Calculated properties

We ran r²SCAN on CdPb4Se2Te3 (Cm) and found that its a-axis lattice constant is 14.79 Å, its unit-cell edge length b is 4.452 Å, its cell length c is 10.92 Å, its crystal density is 7.859 g/cc, its mean distance to the closest neighbouring atom is 3.059 Å and its lattice angle β of the conventional cell is 119.4 deg.

We ran HSE06 on the (100) surface plane of PtNb (Pmma) (t_film = 6.9 Å) and found that its calculated energy gap is 0.00 eV. In experiments on bulk PtNb (phase not stated), the band gap is 0 eV (a metal, no gap).

When Pb3Sr (Pm-3m) is calculated with optB88-vdW, the DOS within ~0.4 eV of EF is 0.463 states/eV per atom.

We ran PBEsol on GaPt2SrGe (P4/nmm) and found that its V/N is 19.3 Å³ per atom.

When the (100) surface plane of Pd3Ti (I4/mmm) (t_film = 9.7 Å) is calculated with r²SCAN, the surface energy per unit area is 2.01 J/m2.

When Sn2CuAu2Ni (Immm) is calculated with r²SCAN, the V/N is 17.6 Å³ per atom.

We ran r²SCAN on GaCuV2 (P21/m) and found that its mean bond length at the Cu site for 14-fold coordination is 2.766 Å.

We ran vdW-DF-cx on the (100) surface of Ti2Ni2Al (P4/mbm) (10.1 Å film) and found that its calculated energy gap is 0.00 eV.

When the (11-20) surface plane of TaHfCN (P3m1) (t_film = 9.3 Å) is calculated with r2SCAN+D3(BJ), the DOS within ~0.2 eV of EF is 0.420 states/eV per atom.

We ran rMS-RPBEl on the neutral point defect C_i in Si5C3 (P3m1) (supercell size: 32 atoms) and found that its DOS within ~0.4 eV of EF is 0.134 states/eV per atom.

When the neutral point defect Pt_Cu in Al2CuPt (Fm-3m) (supercell size: 32 atoms) is calculated with HSE06, the DOS within ~0.4 eV of EF is 0.185 states/eV per atom.

We ran HSE06 on the (010) surface plane of GeSi5 (Pmn21) (11.6 Å layer with hydrogen surface passivation) and found that its distance between the slab's top and bottom atomic planes, not counting H is 9.607 Å and its shortest distance between non-H atoms is 2.347 Å.

We ran r2SCAN+rVV10 on Hf2TiNi (P4/mmm) and found that its DOS within ~0.4 eV of EF is 1.042 states/eV per atom.

We ran HSE06 on the point defect Pd_Ni in NiPt3Ti4Ge4 (R3m) (1/4 substitution) and found that its ΔE_sub is -0.15 eV.

We ran optB88-vdW+SOC on the neutral point defect K_i in CdKSbCl6 (P312) (supercell size: 27 atoms) (remark: doubtful) and found that its total magnetization of the cell is 0.001 Bohr magnetons and its highest spin magnetic moment among all atomic sites is 0.000 Bohr magnetons.

We ran PET-OMat-S (machine-learned potential) on AuK5P2 (R-3m) and found that its formation enthalpy is -0.38 eV atom⁻¹.